Calculated properties

We ran r2SCAN+rVV10 on AgBr₄Ir [C2/m, monoclinic] and found that its electron effective mass is 1.30 m_e. We ran r2SCAN on C₆Cs₂N₉Na [P6₃/m, hexagonal] and found that its electron effective mass is 0.82 m_e. When HfO₃Sr [R-3c, rhombohedral] is calculated with r2SCAN, the electron effective mass is 0.75 m_e. We ran r2SCAN+U on Bi₂Cr₂Ga₂O₉ [Pbam, orthorhombic] and found that its electron effective mass is 0.68 m_e. When MnNaO₄V [Pnma, orthorhombic] is calculated with r2SCAN+U, the electron effective mass is 12.00 m_e. When Cu₂NpS₅Sr₂ [C2/m, monoclinic] is calculated with r2SCAN, the electron effective mass is 8.00 m_e. We ran r2SCAN+rVV10 on B6H10 [Cmc21] and found that its electron effective mass is 1.50 m_e. When As₂Ge₂Te₅ [P-3m1, trigonal] is calculated with r2SCAN+rVV10, the electron effective mass is 0.09 m_e. When GeInS₃ [P-31m, trigonal] is calculated with r2SCAN+rVV10, the electron effective mass is 0.21 m_e. When AuBr₂Tl [C2/m, monoclinic] is calculated with r2SCAN+rVV10, the electron effective mass is 0.60 m_e. We ran r2SCAN+rVV10 on Cl₇Nb₃Te [P-3m1, trigonal] and found that its electron effective mass is 6.10 m_e. When Ba₂O₁₂Ta₃W [R-3m, rhombohedral] is calculated with r2SCAN+U, the electron effective mass is 2.50 m_e. When Ti13O22 [P-1] is calculated with r2SCAN+U, the electron effective mass is 35.00 m_e. We ran r2SCAN on N₂SrZn₂ [C2/m, monoclinic] and found that its electron effective mass is 0.15 m_e. When CeRb₂SrTe₄ [P2/m, monoclinic] is calculated with r2SCAN+rVV10, the electron effective mass is 32.00 m_e. We ran r2SCAN on Ag3PO4 [R3c] and found that its electron effective mass is 0.55 m_e.